Calculated properties

Task: estimate the ωB97M-V//ωB97X-D3(BJ) result for the gas-phase dissociation AuMe(CNMe)⁻ → Au(CNMe) + CH3⁻ (CNMe: methyl isocyanide) (remark: not checked against measurements).
Answer: ΔE_diss(0 K) 3.48 eV

Task: estimate the harmonic transition-state theory on RPBE//rev-vdW-DF2 result for the elementary step SiCl2CH2CHCH2* → SiClCH2CHCH2* + Cl* at the Ni/Si-terminated (111) surface of NiSi (remark: the surface itself rearranges).
Answer: log10 of the reverse reaction rate per site in s⁻¹ at unit coverages and 300 °C 6.6

Q: What does HSE06 on r2SCAN geometries give for crystalline InGaZnO4 (R3m) at a substitutional Nb doping level of 1.4×10²¹/cm³ (Ga-site fraction 11.1%) (crystalline, Ga and Zn in distinct layers, ordered neutral dopants, lattice constants fixed at pristine r2SCAN values, dopant site symmetry m, SOC neglected) (remark: not checked against measurements; another form is close in energy, and other methods may prefer it)?
A: The Fermi level relative to the conduction band minimum of the undoped host at the same electron concentration with a jellium background is 1.374 eV.

Q: What does B2GP-PLYP-D3(BJ)//ωB97X-D3(BJ) give for the gas-phase dissociative electron attachment e⁻ + MnCp(NH2) → MnCp⁻ + NH2 (remark: not checked against measurements)?
A: The thermochemical threshold at 0 K is 2.48 eV.

Task: estimate the HSE06 ΔSCF on r2SCAN+rVV10 geometries result for a C atom (in C16H42N4Zr; bonded to 2 H, N and C; one of 8 alike) of reacted Zr(NEt2)4 (turned into C16H42N4Zr (with H2 from the slab, on O)) on α-cristobalite SiO2(101) with 4.9 single silanols per nm² (coverage 0.61 per nm²) (remark: not checked against measurements; other products may be lower).
Answer: core-level C 1s binding-energy shift (relative to C bonded to 2 H, N and C in gaseous Zr(NEt2)4) 0.81 eV

Task: estimate the r2SCAN+rVV10 result for the reaction Si-O + NH3 → Si-NH2 + H-O of one molecule with one Si-O bond in fluorosilicate glass (SiOF) with 7% F (modelled as Si36F8O68) (at one 1.61 Å bond picked for a low transition state, with the attacked Si bonded to 1 F and 3 O, and the leaving O to 2 Si at an angle of 135° to the bond) (remark: the glass is a bond-switching model; other bonds change too).
Answer: ZPE correction to the energy of the reactant complex (relative to the isolated molecule and pristine glass) 0.15 eV

Q: What does r2SCAN on HSE06 geometries give for a nearest-neighbor O(N)–V(Si) pair in Si2N2O in Cmc21, No. 36 (charge -2, spin 1/2, about C1 symmetry, nucleus: Si with 3 N at 1.64 to 1.77 Å and 1 O at 1.65 Å, 3.08 Å from the atom with the most spin) (remark: the isotropic part lacks core polarization)?
A: The isotropic ²⁹Si hyperfine parameter A_iso is 11.8 MHz and the ²⁹Si dipolar hyperfine coupling T (A∥ = a_iso + 2T) is 0.57 MHz.

Q: What does HISS give for non-defect O atom near the interface of a-InGaZn4O7 with an a-Al2O3 overlayer (5.1 Å into the amorphous Al2O3 from interface 2, total charge +1, reaction: O-H → H on another O, sought towards the channel's middle) (remark: one path at one site in one model; the products have a lower arrangement; not checked against measurements)?
A: The barrier height for the reverse reaction is 0.71 eV and the reaction energy, ΔE is 0.98 eV.

Task: estimate the r2SCAN on r2SCAN+rVV10 geometries result for an La_Zr–V_O pair at the 180° domain wall lying in the (100) plane of the polar o-phase (Pca2₁) of ZrO2 (with tetragonal displacements continuing across the wall and no slip of the polar layers, defect associate of charge +1 occupying (0, 0, 0) and (0.25, -0.25, 0.25) in reduced coordinates of the nonpolar parent, 3-fold coordinated oxygen site, 51 Å² of wall per associate) (remark: not checked against measurements; the defect changes its form as the wall passes; the defect's form is only metastable; uncorrected for its images' field, which can attract the wall).
Answer: magnitude of ΔE between the domains on either side of the wall 0.398 eV

Task: estimate the r2SCAN+rVV10 result for an N atom (in C6H19N2Si, which has no bond to the surface; bonded to 2 C and Si) of reacted SiMe2(NMe2)2 (turned into C6H19N2Si (with H from the slab, with no bond to the surface)) on fully oxygen-covered TiN(111), with the O adatoms extending the N sublattice and a third of them carrying H (surface coverage 1.08 nm⁻²) (remark: an idealized termination; other products may be lower).
Answer: N-C bond length (min) 1.45 angstrom, d_max(N–C) 1.46 angstrom, length of the N–Si bond 1.70 angstrom and z coordinate relative to the highest non-hydrogen atom of the slab without adsorbate 3.7 angstrom

Q: What does PBE0-D3(BJ)//ωB97X-D3(BJ) give for the dissociation of gaseous CCl into C and Cl atoms (remark: not checked against measurements)?
A: The BDE at 0 K is 4.31 eV.

Q: What does DFT (r2SCAN) give for Ti:ZrO2 in the antipolar Pbca phase, 3.12 cation% Ti (zero stress, one Zr31TiO64 special quasirandom structure (SQS)) (remark: not checked against measurements)?
A: The calculated band gap Eg (counting any defect levels) is 3.45 eV.

Task: estimate the DD-RSH-CAM result for Zr(Ca) in cubic CaF2 (remark: a further charge may be stable).
Answer: highest stable defect charge state 2 e and lowest charge state that is stable 0.00 e

Task: estimate the DFT (r2SCAN) result for an O atom (bonded to 1 Ga and 2 Zn; to 1 Ga and 3 Zn without the defect; 2.98 Å from the defect) at interstitial H (charge -1; as H on metal; nearest metals Ga at 1.6 Å, In at 2.1 Å, Zn at 2.6 Å, Zn at 3.2 Å and Zn at 3.3 Å) in amorphous InGaZnO4 (cooled at 3 K/ps) (remark: not checked against measurements; a learned potential made the glass; usually not the lowest form at this charge; includes a lasting rearrangement of the glass; without the cell's charged background, about 0.2 eV higher per unit of positive charge; with the core hole its sign may differ).
Answer: initial-state O 1s binding energy relative to the average for oxygen in the defect-free film -0.30 eV and O 1s BE shift (initial state only, same atom, defective minus pristine) -0.32 eV

Q: What does PBEsol + dilute-defect thermodynamics with r2SCAN vibrations give for Si vacancy in PdSi in Pnma (remark: the same calculation in r2SCAN missed its lab check on diffusion in compounds)?
A: The log₁₀ of the thermal-equilibrium defect concentration per lattice site at 400 °C at exact stoichiometry is -7.5, the log₁₀ of the thermal-equilibrium defect concentration per lattice site at 400 °C for an 0.2 at.% Pd excess is -3.2 and the log₁₀ of the thermal-equilibrium defect concentration per lattice site at 400 °C for an 0.2 at.% Si excess is -11.7.

Task: estimate the DFT (r2SCAN) result for La/F co-doped o-Hf0.5Zr0.5O2 (nonpolar Pbcn, La on 12.5% of cation sites, F on 6.25% of anion sites) (zero stress, one Hf14Zr14La4O60F4 special quasirandom structure (SQS)) (remark: not checked against measurements).
Answer: smallest pseudocubic lattice constant 5.081 angstrom, second-longest pseudocubic lattice parameter 5.256 angstrom and length of the longest pseudocubic cell edge 5.641 angstrom

Q: What does PBE0-D3(BJ)/SMD//B3LYP-D4 with no outer waters and a literature proton hydration energy give for the dissociation of aqueous [WO2(C2H4NO2)(OH)(H2O)] into H⁺ and [WO2(C2H4NO2)(OH)2]⁻ (ligand, in any protonation state: glycinate) (remark: the same calculation in ωB97M-V/SMD missed its lab check; the method's mean absolute error on like measurements is 4.1 log units)?
A: The acid ionization constant (pK_a) at 25 °C is 3.0.

Task: estimate the r2SCAN+rVV10//rev-vdW-DF2 result for BHI(ads) on Cu(111) (remark: the same calculation in rev-vdW-DF2 missed its lab check; some starts fell apart, so it may be short-lived).
Answer: formation energy w.r.t. BH3(g) + HI(g) + H2(g) -1.93 eV

Task: estimate the DFT (r2SCAN) result for Si on C's site next to interstitial H in C in Fd-3m (charge -1, C3v symmetry, local vibrational mode: the 2nd highest of 2, 2-fold degenerate).
Answer: fraction of the mode's kinetic energy localized on the defect's H atom 0.94

Task: estimate the DFT (PBEsol) result for rock-salt BaO in Fm-3m, No. 225 (remark: this method missed its lab check; the soft mode is very sensitive to the pseudopotentials).
Answer: static dielectric constant κ (at 0 K) 109.0

Task: estimate the ωB97M-V/SMD//B3LYP-D4 result for the aqueous cleavage of the Si-O bond of Si(OH)-O at a corner of the prism Si6O9, on the edge between its two triangles, whose other corners bear H (a cluster model of SiO2) by HF2⁻ (plus 3 explicit H2O, etchant conc. 1 M, proceeding associatively) (remark: this method missed its lab check).
Answer: electronic energy change on forming the reactant complex from the isolated reactants -49.2 kJ/mol, electronic energy of the first transition state (Si-F bond formation) relative to the separated reactants -31.8 kJ/mol, first-intermediate (adduct) electronic energy relative to the free reactants -49.3 kJ/mol, electronic energy of the second transition state relative to the separated reactants (Si-F forms and H transfer) -19.2 kJ/mol, ΔEel(separated reactants → adduct IM2) -33.0 kJ/mol and electronic energy change from the separated reactants to the third transition state, in which the Si–O bond is cleaved and H is transferred -32.0 kJ/mol

Q: What does rev-vdW-DF2 give for an ordered monolayer of the alkyne C14H26 (R-C≡CH → RCC* + ½ H2, R = dodecyl) on unmodified cobalt (0001) (packing density 4.76 molecules/nm², 1 per supercell) (remark: not checked against measurements)?
A: The energy of reaction per attached molecule starting from the unfunctionalised substrate and the gas (negative if downhill) is -3.00 eV, the SAM formation energy per area vs the unfunctionalized surface and gas-phase precursor (favorable when negative) is -14.3 eV/nm² and the work function of the surface without the monolayer is 5.22 eV.

Q: What does r2SCAN-D4//PBE0-D3(BJ) give for the gas-phase reaction [CoI2]2 → 2 CoI2 (remark: not checked against measurements; a ground state's spin is unsure; spin-orbit coupling is treated only roughly)?
A: The dissociation enthalpy at 298 K is 136.4 kJ/mol.

Q: What does B2GP-PLYP-D3(BJ)//ωB97X-D3(BJ) give for the gas-phase electron-impact dissociative ionization FeBr(CO)4 + e⁻ → CO⁺ + FeBr(CO)3 + 2e⁻ (remark: not checked against measurements; a ground state's spin is unsure)?
A: The thermochemical threshold at 0 K is 15.33 eV.